Relaxed structures from a DFT study of Mo substituting for Cu at the Σ5 (310)[001] symmetric tilt grain boundary in θ-CuAl2

They can include metastable forms and reference structures, such as a clean host or a free molecule. Learned potentials proposed many of the starting structures, and made any amorphous part.

A slab (Al112Cu55Mo), relaxed in r2SCAN with the first 28 atoms held:
168
Lattice="9.5995 0 0 -2.3999 9.4891 0 0 0 38.23" pbc="T T F"
Cu -1.171 4.779 16.171
Cu 1.175 4.779 16.171
Cu 3.628 4.779 16.171
Cu 5.974 4.779 16.171
Al 2.402 2.585 16.505
Al 7.201 2.585 16.505
Al 0.002 8.845 16.641
Al 4.801 8.845 16.641
Al 0.002 6.408 18.136
Al 4.801 6.408 18.136
Cu 1.198 1.093 18.152
Cu 3.605 1.093 18.152
Cu 5.998 1.093 18.152
Cu 8.405 1.093 18.152
Al 0.002 3.423 18.158
Al 4.801 3.423 18.158
Al 2.402 5.254 18.166
Al 7.201 5.254 18.166
Al 2.402 8.339 18.163
Al 7.201 8.339 18.163
Al 0.002 8.835 19.67
Al 4.801 8.835 19.67
Al 2.402 2.576 19.808
Al 7.201 2.576 19.808
Cu -1.171 4.767 20.154
Cu 1.176 4.767 20.154
Cu 3.628 4.767 20.154
Cu 5.975 4.767 20.154
Al 2.418 0.138 6.518
Al 7.217 0.143 6.519
Al 0.021 6.914 6.591
Al 4.82 6.916 6.593
Cu -1.17 4.748 6.793
Cu 1.21 4.747 6.792
Cu 3.63 4.748 6.793
Cu 6.009 4.747 6.792
Al 2.42 8.762 7.141
Al 7.218 8.762 7.141
Al 0.017 2.616 7.184
Al 4.818 2.615 7.183
Al 2.417 3.212 8.348
Al 7.216 3.213 8.35
Al 2.42 6.341 8.288
Al 7.22 6.341 8.288
Cu 1.22 0.978 8.629
Cu 3.61 0.977 8.628
Cu 6.02 0.978 8.63
Cu 8.41 0.977 8.628
Al 0.023 5.063 9.024
Al 4.823 5.064 9.023
Al 0.016 8.246 8.977
Al 4.816 8.248 8.978
Al 0.008 2.601 10.168
Al 4.807 2.603 10.168
Al 2.416 8.93 10.278
Al 7.216 8.929 10.277
Cu -1.185 6.695 10.545
Cu 1.221 6.697 10.55
Cu 3.615 6.695 10.546
Cu 6.021 6.697 10.55
Al 2.416 4.449 10.759
Al 7.216 4.449 10.76
Al 2.411 1.224 10.881
Al 7.21 1.225 10.88
Al 0.01 5.125 12.143
Al 4.81 5.127 12.144
Al 0.011 8.322 12.115
Al 4.811 8.322 12.115
Cu 1.208 2.884 12.401
Cu 3.605 2.885 12.403
Cu 6.008 2.884 12.402
Cu 8.404 2.883 12.405
Al 0.005 0.637 12.69
Al 4.805 0.638 12.691
Al 2.414 6.973 12.779
Al 7.215 6.973 12.779
Al 2.401 4.538 13.943
Al 7.202 4.538 13.943
Al 2.405 1.35 14.064
Al 7.203 1.349 14.068
Cu -1.192 8.601 14.368
Cu 1.202 8.599 14.37
Cu 3.606 8.601 14.368
Cu 6.002 8.598 14.37
Al 0.001 6.338 14.539
Al 4.801 6.338 14.541
Al 0.004 3.155 14.628
Al 4.802 3.155 14.627
Al 0 0.77 15.909
Al 4.8 0.77 15.908
Al 2.402 6.983 15.893
Al 7.204 6.983 15.893
Al 4.8 0.749 20.409
Al 0 0.755 20.408
Al 2.397 6.973 20.435
Al 7.206 6.972 20.437
Al 0.003 3.143 21.684
Al 4.796 3.142 21.681
Al 0.006 6.322 21.787
Al 4.799 6.322 21.787
Cu 5.996 8.584 21.942
Cu -1.191 8.584 21.959
Cu 1.198 8.58 21.967
Cu 3.601 8.581 21.958
Al 2.398 1.332 22.246
Al 7.191 1.33 22.24
Al 2.393 4.529 22.381
Al 7.195 4.536 22.38
Al -0.001 0.625 23.609
Al 4.799 0.62 23.631
Al 2.404 6.943 23.575
Al 7.213 6.957 23.555
Cu 1.201 2.858 23.904
Cu 3.595 2.868 23.908
Cu 5.993 2.864 23.883
Cu 8.397 2.87 23.898
Al 0.024 5.115 24.174
Al 4.792 5.115 24.175
Al 0.016 8.285 24.239
Al 4.811 8.3 24.198
Al 7.18 1.227 25.413
Al 2.417 1.221 25.459
Al 7.191 4.452 25.48
Al 2.404 4.421 25.553
Cu -1.156 6.643 25.819
Cu 3.596 6.688 25.813
Cu 6.02 6.688 25.775
Cu 1.214 6.652 25.87
Al 7.259 8.897 26.016
Al 0.014 2.624 26.133
Al 4.784 2.604 26.146
Al 2.351 8.94 26.071
Al 4.834 5.051 27.28
Al 4.815 8.336 27.257
Al 0.1 4.954 27.527
Cu 8.393 0.995 27.598
Al 0.031 8.148 27.59
Cu 1.226 0.905 27.671
Cu 6.009 1.014 27.691
Cu 3.585 0.981 27.752
Al 7.174 3.265 27.859
Al 2.383 3.22 27.98
Al 7.27 6.381 27.995
Al 2.342 6.276 28.142
Al 7.114 8.865 29.12
Al -0.139 2.459 29.162
Al 2.484 8.831 29.173
Al 4.882 2.576 29.281
Cu 3.743 4.874 29.512
Cu 6.031 4.878 29.514
Cu 8.37 4.716 29.605
Al 4.822 7.159 29.59
Al 0.187 6.757 30.026
Al 7.194 0.907 30.102
Al 2.466 1.296 30.153
Mo 1.34 4.248 30.175
Al 7.318 6.479 30.986
Cu -1.09 8.659 31.138
Al 2.452 6.326 31.271
Cu 1.262 8.664 31.312
Cu 3.66 8.486 31.427
Cu 6.054 8.52 31.396
Al 0.047 1.187 31.631
Al 3.491 3.627 31.65
Al 6.29 3.617 31.643
Al 4.921 1.238 31.702
Al -0.655 3.723 31.814
Al 4.963 6.152 32.093

A slab (Al112Cu55Mo), relaxed in r2SCAN with the first 28 atoms held:
168
Lattice="9.5995 0 0 -2.3999 9.4891 0 0 0 38.23" pbc="T T F"
Cu -1.171 4.779 16.171
Cu 1.175 4.779 16.171
Cu 3.628 4.779 16.171
Cu 5.974 4.779 16.171
Al 2.402 2.585 16.505
Al 7.201 2.585 16.505
Al 0.002 8.845 16.641
Al 4.801 8.845 16.641
Al 0.002 6.408 18.136
Al 4.801 6.408 18.136
Cu 1.198 1.093 18.152
Cu 3.605 1.093 18.152
Cu 5.998 1.093 18.152
Cu 8.405 1.093 18.152
Al 0.002 3.423 18.158
Al 4.801 3.423 18.158
Al 2.402 5.254 18.166
Al 7.201 5.254 18.166
Al 2.402 8.339 18.163
Al 7.201 8.339 18.163
Al 0.002 8.835 19.67
Al 4.801 8.835 19.67
Al 2.402 2.576 19.808
Al 7.201 2.576 19.808
Cu -1.171 4.767 20.154
Cu 1.176 4.767 20.154
Cu 3.628 4.767 20.154
Cu 5.975 4.767 20.154
Al 2.415 0.143 6.515
Al 7.215 0.143 6.516
Al 0.016 6.917 6.59
Al 4.817 6.917 6.589
Cu -1.174 4.749 6.792
Cu 1.206 4.749 6.79
Cu 3.626 4.75 6.792
Cu 6.005 4.749 6.789
Al 2.416 8.764 7.136
Al 7.216 8.764 7.137
Al 0.013 2.616 7.181
Al 4.813 2.617 7.182
Al 2.412 3.214 8.348
Al 7.212 3.214 8.348
Al 2.417 6.344 8.286
Al 7.216 6.343 8.287
Cu 1.217 0.979 8.627
Cu 3.607 0.978 8.627
Cu 6.017 0.979 8.626
Cu 8.407 0.978 8.627
Al 0.02 5.066 9.022
Al 4.819 5.065 9.021
Al 0.013 8.248 8.975
Al 4.814 8.248 8.975
Al 0.006 2.603 10.166
Al 4.806 2.603 10.166
Al 2.413 8.931 10.275
Al 7.213 8.931 10.275
Cu -1.188 6.697 10.546
Cu 1.219 6.699 10.548
Cu 3.612 6.697 10.545
Cu 6.019 6.698 10.547
Al 2.413 4.451 10.758
Al 7.213 4.451 10.758
Al 2.409 1.224 10.88
Al 7.208 1.225 10.879
Al 0.009 5.128 12.142
Al 4.809 5.127 12.142
Al 0.01 8.323 12.115
Al 4.809 8.323 12.115
Cu 1.207 2.885 12.4
Cu 3.604 2.885 12.402
Cu 6.007 2.885 12.4
Cu 8.403 2.886 12.402
Al 0.004 0.637 12.689
Al 4.805 0.637 12.688
Al 2.414 6.973 12.778
Al 7.212 6.973 12.778
Al 2.401 4.539 13.942
Al 7.2 4.538 13.943
Al 2.403 1.349 14.063
Al 7.204 1.35 14.065
Cu -1.193 8.602 14.368
Cu 1.201 8.599 14.37
Cu 3.607 8.602 14.368
Cu 6.001 8.599 14.369
Al 0.002 6.338 14.539
Al 4.803 6.338 14.539
Al 0.003 3.155 14.627
Al 4.802 3.155 14.627
Al -0.002 0.771 15.909
Al 4.799 0.77 15.909
Al 2.404 6.984 15.894
Al 7.203 6.984 15.892
Al 0.002 0.749 20.406
Al 4.802 0.75 20.406
Al 2.405 6.972 20.433
Al 7.201 6.972 20.433
Al 0.004 3.136 21.676
Al 4.804 3.141 21.681
Al 0 6.319 21.792
Al 4.798 6.322 21.787
Cu 5.998 8.58 21.949
Cu -1.192 8.578 21.96
Cu 1.201 8.579 21.951
Cu 3.607 8.585 21.965
Al 2.405 1.327 22.245
Al 7.205 1.331 22.245
Al 2.404 4.529 22.38
Al 7.205 4.532 22.383
Al 0.006 0.62 23.618
Al 4.806 0.625 23.625
Al 2.411 6.955 23.566
Al 7.212 6.953 23.575
Cu 1.206 2.865 23.889
Cu 3.605 2.864 23.896
Cu 6.006 2.872 23.897
Cu 8.401 2.863 23.904
Al -0.002 5.109 24.193
Al 4.804 5.118 24.179
Al 0.007 8.286 24.216
Al 4.808 8.292 24.223
Al 2.409 1.215 25.425
Al 7.198 1.209 25.424
Al 2.411 4.427 25.529
Al 7.206 4.421 25.568
Cu -1.178 6.643 25.844
Cu 1.209 6.686 25.798
Cu 3.596 6.663 25.829
Cu 6.006 6.674 25.803
Al 2.398 8.915 26.047
Al 7.202 8.895 26.019
Al 0 2.605 26.124
Al 4.795 2.626 26.137
Al 4.813 5.034 27.344
Al 0.046 4.998 27.423
Al 0.007 8.225 27.44
Al 4.793 8.227 27.431
Cu 1.194 0.925 27.632
Cu 3.59 1.007 27.663
Cu 6.003 0.975 27.656
Cu 8.4 0.971 27.651
Al 2.358 3.211 27.963
Al 7.203 3.196 27.963
Al 7.2 6.36 28.042
Al 2.367 6.367 28.094
Al 7.164 8.82 29.196
Al 2.424 8.863 29.195
Al -0.023 2.416 29.309
Al 4.826 2.53 29.251
Cu 3.683 4.775 29.63
Cu 5.999 4.762 29.594
Cu 8.327 4.736 29.685
Mo 1.208 4.685 29.797
Al 2.381 0.546 29.856
Al 7.204 0.689 29.927
Al 0.013 7.024 29.912
Al 4.771 7.041 29.862
Al 7.15 6.43 31.041
Al 2.511 2.893 31.157
Al 7.131 3.032 31.208
Al 2.403 6.484 31.154
Cu 5.949 8.503 31.443
Cu -1.251 8.551 31.437
Cu 3.554 8.621 31.442
Cu 1.187 8.651 31.483
Al 4.811 1.324 31.707
Al -0.189 1.126 31.801
Al -0.02 3.737 31.817
Al 4.805 4.047 31.77

A slab (Al112Cu55Mo, net moment 0.6 μB), relaxed in r2SCAN with the first 28 atoms held:
168
Lattice="9.5995 0 0 -2.3999 9.4891 0 0 0 38.23" pbc="T T F"
Cu -1.171 4.779 16.171
Cu 1.175 4.779 16.171
Cu 3.628 4.779 16.171
Cu 5.974 4.779 16.171
Al 2.402 2.585 16.505
Al 7.201 2.585 16.505
Al 0.002 8.845 16.641
Al 4.801 8.845 16.641
Al 0.002 6.408 18.136
Al 4.801 6.408 18.136
Cu 1.198 1.093 18.152
Cu 3.605 1.093 18.152
Cu 5.998 1.093 18.152
Cu 8.405 1.093 18.152
Al 0.002 3.423 18.158
Al 4.801 3.423 18.158
Al 2.402 5.254 18.166
Al 7.201 5.254 18.166
Al 2.402 8.339 18.163
Al 7.201 8.339 18.163
Al 0.002 8.835 19.67
Al 4.801 8.835 19.67
Al 2.402 2.576 19.808
Al 7.201 2.576 19.808
Cu -1.171 4.767 20.154
Cu 1.176 4.767 20.154
Cu 3.628 4.767 20.154
Cu 5.975 4.767 20.154
Al 7.192 0.057 6.5
Al 2.38 0.475 6.511
Mo 1.245 4.805 6.456
Al 4.753 6.871 6.555
Al -0.043 7.079 6.555
Cu 3.675 4.721 6.807
Cu 6.008 4.718 6.828
Cu 8.376 4.758 6.792
Al 0.066 2.56 7.051
Al 4.747 2.556 7.125
Al 2.314 8.845 7.072
Al 7.276 8.801 7.115
Al 2.374 6.37 8.238
Al 7.202 3.175 8.33
Al 7.195 6.373 8.276
Al 2.328 3.277 8.35
Cu 5.999 0.958 8.611
Cu 8.397 0.979 8.572
Cu 1.195 0.997 8.707
Cu 3.587 1.022 8.697
Al 0.113 5.05 8.873
Al 4.797 8.216 8.942
Al 4.809 5.057 9.046
Al -0.003 8.307 8.992
Al -0.009 2.638 10.165
Al 4.809 2.605 10.178
Al 2.417 8.932 10.284
Al 7.186 8.924 10.275
Cu -1.174 6.667 10.494
Cu 1.21 6.704 10.535
Cu 3.595 6.692 10.524
Cu 6.02 6.697 10.538
Al 7.215 4.449 10.741
Al 2.404 4.453 10.781
Al 2.399 1.224 10.923
Al 7.209 1.228 10.863
Al 0.003 5.142 12.146
Al 4.811 5.141 12.147
Al 0.011 8.301 12.117
Al 4.81 8.322 12.098
Cu 1.203 2.894 12.421
Cu 3.603 2.892 12.409
Cu 6.009 2.892 12.403
Cu 8.404 2.89 12.392
Al 0.005 0.639 12.681
Al 4.807 0.645 12.693
Al 2.413 6.976 12.766
Al 7.213 6.973 12.758
Al 2.4 4.544 13.947
Al 7.204 4.543 13.939
Al 2.402 1.35 14.068
Al 7.208 1.355 14.06
Cu -1.195 8.599 14.359
Cu 1.201 8.597 14.371
Cu 3.607 8.604 14.356
Cu 6 8.602 14.366
Al 0.001 6.342 14.548
Al 4.799 6.342 14.54
Al 0.001 3.154 14.633
Al 4.802 3.153 14.629
Al 0.001 0.767 15.909
Al 4.797 0.768 15.908
Al 2.404 6.984 15.892
Al 7.2 6.985 15.891
Al 0 0.75 20.407
Al 4.799 0.748 20.407
Al 2.403 6.972 20.433
Al 7.201 6.971 20.433
Al 0.005 3.139 21.677
Al 4.804 3.139 21.676
Al 0.002 6.32 21.791
Al 4.801 6.321 21.79
Cu -1.193 8.58 21.955
Cu 1.199 8.579 21.956
Cu 3.606 8.581 21.955
Cu 5.999 8.581 21.956
Al 2.404 1.326 22.244
Al 7.204 1.327 22.243
Al 2.401 4.53 22.381
Al 7.201 4.53 22.381
Al 0.005 0.617 23.629
Al 4.805 0.617 23.63
Al 2.409 6.954 23.564
Al 7.209 6.954 23.565
Cu 1.207 2.859 23.893
Cu 3.604 2.862 23.893
Cu 6.007 2.859 23.892
Cu 8.404 2.863 23.893
Al 0.007 5.107 24.183
Al 4.806 5.107 24.183
Al 0.005 8.298 24.218
Al 4.804 8.297 24.216
Al 2.411 1.219 25.434
Al 7.21 1.218 25.432
Al 2.408 4.424 25.535
Al 7.207 4.425 25.535
Cu -1.188 6.674 25.812
Cu 1.21 6.674 25.808
Cu 3.612 6.674 25.812
Cu 6.009 6.675 25.808
Al 2.411 8.914 26.049
Al 7.211 8.914 26.049
Al 0.01 2.602 26.123
Al 4.809 2.603 26.123
Al 0.013 5.013 27.339
Al 4.813 5.012 27.338
Al 0.015 8.229 27.449
Al 4.815 8.229 27.45
Cu 1.218 0.977 27.671
Cu 3.61 0.977 27.67
Cu 6.018 0.977 27.67
Cu 8.409 0.977 27.669
Al 2.41 3.211 27.943
Al 7.21 3.211 27.942
Al 2.409 6.375 28.046
Al 7.209 6.376 28.046
Al 0.01 2.525 29.246
Al 4.81 2.526 29.245
Al 2.418 8.836 29.19
Al 7.217 8.836 29.19
Cu -1.184 4.747 29.588
Cu 1.206 4.747 29.587
Cu 3.615 4.747 29.588
Cu 6.006 4.747 29.587
Al 2.414 0.63 29.931
Al 7.214 0.629 29.931
Al 0.011 6.982 29.863
Al 4.81 6.982 29.863
Al 2.411 6.386 31.029
Al 7.21 6.388 31.027
Al 2.415 3.05 31.088
Al 7.215 3.05 31.087
Cu -1.197 8.519 31.419
Cu 1.223 8.519 31.418
Cu 3.602 8.519 31.419
Cu 6.023 8.519 31.419
Al 0.013 1.197 31.631
Al 4.814 1.197 31.63
Al 0.016 3.913 31.703
Al 4.816 3.913 31.702
